DFT results

| Compound | Space group | Method | Remark | Incompressibility [GPa] |
|---|---|---|---|---|
| Hf-Zr-Pt-Au compound Hf2Zr2PtAu3 | I4mm, No. 107 | DFT (PBEsol) | - | 154 |
| SrAl2Ge2O8 | P-3, No. 147 | DFT (PBEsol) | - | 88 |
| In3GaAlSb5 | Imm2 | DFT (PBEsol) | - | 46 |
| Cr-Mo-Pt-Ni compound CrMoPt2Ni12 | Cmmm, No. 65 | DFT (PBEsol) | - | 240 |
| BaSrCrNbO6 | F-43m, No. 216 | HSE06 hybrid DFT | not the ground state | 178 |
| Zr8C5N3 | R-3m, No. 166 | DFT (PBEsol) | - | 249 |
| zinc indium selenide (ZnIn2Se4) | P-42m, No. 111 | DFT (PBEsol) | - | 39 |
| Ti-Mo-Co compound Ti3MoCo2 | P4/mmm, No. 123 | DFT (PBEsol) | - | 189 |
| Nb2CoIrPb2 | P-4m2 | DFT-LDA | - | 173 |
| Ni-Pd-Tl compound NiPdTl12 | I4/mmm, No. 139 | MACE-MPA-0 (machine-learned potential) | - | 29 |
| PdNiSi2 | P21/m | DFT (PBEsol) | - | 179 |
| RbSrCl2Br | P4/mbm, No. 127 | PET-OMAD-S (machine-learned potential) | - | 21 |
| Sc-Pd compound Sc3Pd2 | P4/mbm, No. 127 | PET-MAD-S 1.6 (machine-learned potential) | - | 83 |
| Cu3VSTe3 | R3m, No. 160 | HSE06 hybrid DFT | - | 31 |
| Pt-Zn-Ga compound Pt2ZnGa2 | P4/mbm, No. 127 | PET-OMat-S (machine-learned potential) | - | 133 |
| Ca-Zn-In compound Ca2Zn3In | Cm, No. 8 | MACE-MPA-0 (machine-learned potential) | - | 41 |